First-principles data

formula	space group	case	method	remark	result
B1 hafnium(IV) carbide	-	-	r²SCAN	-	electronic DOS g(E<sub>F</sub>) 0.121 states/eV per atom
InAgPdRe	F-43m	at a pressure of 4 GPa	SCAN	-	electronic DOS g(E<sub>F</sub>) 0.406 states/eV per atom; average Fermi velocity 5.727 10⁵ m/s; spin polarisation near the Fermi level 19.06 %; largest single-site spin moment (m<sub>max</sub>) 2.162 μ_B
Ni<sub>2</sub>CoCu<sub>3</sub>P<sub>3</sub>	Amm2	-	MS2	-	electronic DOS g(E<sub>F</sub>) 0.507 states/eV per atom
InBP<sub>2</sub>	R3m	-	PBE	-	electronic DOS g(E<sub>F</sub>) 0.067 states/eV per atom
MoTiSe<sub>4</sub>	P2/m	-	LDA	doubtful	electronic DOS g(E<sub>F</sub>) 0.615 states/eV per atom
vanadium(IV) selenide	P-3m1	in the unit cell of HfSe<sub>2</sub>	r²SCAN	-	electronic DOS g(E<sub>F</sub>) 0.724 states/eV per atom; average Fermi velocity 2.298 10⁵ m/s; spin polarisation near the Fermi level 78.79 %; largest single-site spin moment (m<sub>max</sub>) 1.457 μ_B
ZrNbBa<sub>2</sub>O<sub>6</sub>	P4/mmm	-	PBE	-	electronic DOS g(E<sub>F</sub>) 0.220 states/eV per atom
RuSi<sub>2</sub>	Fm-3m	in the unit cell of CoSi<sub>2</sub>	RPBE	-	electronic DOS g(E<sub>F</sub>) 0.702 states/eV per atom